Calculated properties

the elementary step CH2C* → CH2* + C* on RuAl(110) with mixed Al/Ru termination was studied in RPBE//rev-vdW-DF2, where its reaction barrier measured from the adsorbed reactant equals 1.79 eV.

Within optB88-vdW//rev-vdW-DF2, the reaction Rh(CH2CHCHCH2)(Cp)* → Rh(CH2CHCHCH)(Cp)* + H* on Rh(111) precovered with 12.7 H per nm² (1.57 nm² cell) (remark: the same calculation in rev-vdW-DF2 missed its lab check on clean surfaces' barriers; an adsorbate's ring lies on the surface, and has nearly left its metal; an adsorbed state may be short-lived) is found to have a reaction barrier measured from the adsorbed reactant of 1.25 eV.

Within r2SCAN+rVV10//rev-vdW-DF2, the reaction HCOOH* → HCOO* + H* on Ir(211) precovered with 1.6 (Cp) per nm² (1.82 nm² cell) (remark: the same calculation in rev-vdW-DF2 missed its lab check on clean surfaces' barriers) is found to have a reaction barrier measured from the adsorbed reactant of 0.17 eV and a reverse activation barrier from the separately adsorbed products of 1.55 eV.

Within rev-vdW-DF2, the elementary step Mo(C6H6)2* → Mo(C6H6)* + C6H6* over Mo/Si-terminated MoSi2(110) (tetragonal phase) (remark: this method missed its lab check; DFT didn't follow the whole path) is found to have a reaction barrier measured from the adsorbed reactant of 1.25 eV and an E_TS relative to the gas-phase reactant of 0.33 eV.